Computed values

formula  space group  theory  remark  result
P-31m Li$_2$ZrF$_6$(10-10) covered by P-3m1 CaZn$_2$P$_2$(0001)  -  r2SCAN+rVV10 with HSE06 band edges  -  ΔE$_v$ (CaZn$_2$P$_2$ relative to Li$_2$ZrF$_6$) 6.49 eV; ΔE$_c$ (CaZn$_2$P$_2$ relative to Li$_2$ZrF$_6$) -0.995 eV
Fm-3m SrF$_2$(110)/P6$_3$/mmc MoSe$_2$(0001) stack  -  r2SCAN+rVV10  -  interfacial work of separation 0.292 J m⁻²; shortest interatomic distance across the interface 3.25 Å; interfacial dipole shift -0.0949 eV
Pbcn V$_2$C(110)/P4$_2$/mmc PtS(101) stack  -  r2SCAN+rVV10  this method failed a lab check: work of separation  interfacial work of separation 4.20 J m⁻²
a-Ta$_{0.8}$Al$_{0.2}$O$_{2.3}$/GaN interface  -  r2SCAN with hybrid band edges  a learned potential made the glass  valence band offset (barrier for holes from GaN into Ta$_{0.8}$Al$_{0.2}$O$_{2.3}$) 1.07 eV
In$_{0.3125}$Al$_{0.1875}$Ga$_{0.5}$As–Ga$_{0.75}$Al$_{0.25}$As heterointerface (substrate: GaAs(001))  -  HSE06+SOC  -  ΔE$_c$ (Ga0.75Al0.25As relative to In0.3125Al0.1875Ga0.5As) 0.231 eV; ΔE$_v$ (In0.3125Al0.1875Ga0.5As relative to Ga0.75Al0.25As) 0.157 eV; calculated band gap E$_g$ of In$_{0.3125}$Al$_{0.1875}$Ga$_{0.5}$As 1.24 eV; calculated band gap E$_g$ of Ga0.75Al0.25As 1.62 eV
a-Al$_{0.6}$Y$_{0.4}$O$_{1.5}$/GaN interface  -  r²SCAN  a learned potential made the glass  density of the insulating layer 3.87 g cm⁻³; optical dielectric constant of the insulator 3.14
HfTi in contact with a-ZrO$_2$  -  r2SCAN with HSE06 band edges  a learned potential made the glass; doubtful  p-type SBH 4.22 eV
β-Ga$_2$O$_3$–β-Al$_{0.75}$In$_{0.5}$Ga$_{0.75}$O$_3$ heterointerface (substrate: β-Ga$_2$O$_3$(001))  -  a dielectric-dependent hybrid+SOC  -  ΔE$_c$ (β-Al$_{0.75}$In$_{0.5}$Ga$_{0.75}$O$_3$ relative to β-Ga$_2$O$_3$) 0.0611 eV; calculated band gap E$_g$ of β-Ga$_2$O$_3$ 5.04 eV; calculated band gap E$_g$ of β-Al$_{0.75}$In$_{0.5}$Ga$_{0.75}$O$_3$ 4.99 eV
Fm-3m Pt(111)/Cc Cu$_2$SiS$_3$(010) stack  -  r2SCAN+rVV10 with HSE06 band edges  this method failed a lab check: a barrier's change between two metals on one substrate  n-type SBH 1.42 eV; p-type SBH 1.09 eV
Fm-3m Al(111)/I4$_1$/amd ThSiO$_4$(100) stack  -  r2SCAN+rVV10 with HSE06 band edges  this method failed a lab check: a barrier's change between two metals on one substrate  n-type SBH 1.92 eV; p-type SBH 4.88 eV
W$_3$Mn in contact with a-HfO$_2$  -  r2SCAN with HSE06 band edges  a learned potential made the glass; doubtful  p-type SBH 3.99 eV
Fm-3m VN(100)/Pnma PbBr$_2$(100) stack  -  r2SCAN+rVV10  -  shortest interatomic distance across the interface 2.62 Å; interfacial dipole shift -1.43 eV
2D heterostructure MoSeTe/WTeS  -  r2SCAN+rVV10  -  binding energy per unit area 18.0 meV/Å^2; interface spacing 3.62 Å; dipole-induced potential step at the interface -0.140 eV
P6$_3$/m Nb$_3$Te$_4$(10-10)/Cm InGa$_3$N$_4$(010) [wurtzite (11-20)] stack  -  r2SCAN+rVV10  -  shortest interatomic distance across the interface 1.90 Å; interfacial dipole shift -0.724 eV
F-43m BP(110) on Pm-3m SrTiO3(110)  -  r2SCAN+rVV10 with HSE06 band edges  -  ΔE$_v$ (BP relative to SrTiO$_3$) 2.76 eV; ΔE$_c$ (BP relative to SrTiO$_3$) 1.38 eV
P2$_1$/c MoO$_2$(010)/P4/mmm MnPt(101) stack  -  r2SCAN+rVV10  -  interfacial work of separation 1.46 J m⁻²; shortest interatomic distance across the interface 1.95 Å; contact potential V$_c$ 1.21 eV
I4$_1$/a BaMoO$_4$(001) covered by Fd-3m Si(100)  -  r2SCAN+rVV10 with HSE06 band edges  -  ΔE$_v$ (Si relative to BaMoO$_4$) 4.25 eV; ΔE$_c$ (Si relative to BaMoO$_4$) -0.156 eV
R-3 CaSnO$_3$(10-14) covered by Ia-3 Pr$_2$O$_3$(110)  -  r2SCAN+rVV10 with HSE06 band edges  4f levels left out  ΔE$_v$ (Pr$_2$O$_3$ relative to CaSnO$_3$) 0.864 eV; ΔE$_c$ (Pr$_2$O$_3$ relative to CaSnO$_3$) 1.11 eV
Pm-3m YbIn(111)/P6$_3$/mmc Ti$_2$AlC(0001) stack  -  r2SCAN+rVV10  -  interfacial work of separation 2.95 J m⁻²; shortest interatomic distance across the interface 2.92 Å; contact potential V$_c$ -0.530 eV
P6/mmm TiB$_2$(10-12)/Immm Na$_2$PtO$_2$(001) stack  -  r2SCAN+rVV10 with HSE06 band edges  this method failed a lab check: a barrier's change between two metals on one substrate  n-type SBH 0.661 eV; p-type SBH 2.53 eV
Ama2 Sr$_2$SnS$_4$(100)/P4$_2$/mnm GeO$_2$(100) stack  -  r2SCAN+rVV10  -  interfacial work of separation 0.305 J m⁻²; shortest interatomic distance across the interface 2.62 Å; interfacial dipole shift -0.672 eV
monoclinic HfSi$_2$O$_6$  C2/c, No. 15  r2SCAN+rVV10  -  work of adhesion to Ni(111) (r2SCAN+rVV10) 1.08 J m⁻²; interface energy with Ni(111) (r2SCAN+rVV10) 2.57 J m⁻²; r2SCAN+rVV10 wetting ratio with Ni(111) 0.22
KTaO$_3$–Pb$_{0.5}$Ba$_{0.5}$TiO$_3$ heterointerface (substrate: KTaO$_3$(001))  -  a dielectric-dependent hybrid+SOC  -  ΔE$_v$ (KTaO3 relative to Pb0.5Ba0.5TiO3) -0.966 eV; calculated band gap E$_g$ of KTaO$_3$ 3.77 eV; calculated band gap E$_g$ of Pb0.5Ba0.5TiO3 2.58 eV
1L-WS$_2$/Td-WTe$_2$  -  r2SCAN+rVV10  -  work per unit area to rigidly separate the interface 0.268 J m⁻²; interfacial separation d$_{int}$ 3.45 Å; work function Φ of the contact 4.61 eV; sheet-induced vacuum level shift 0.0790 eV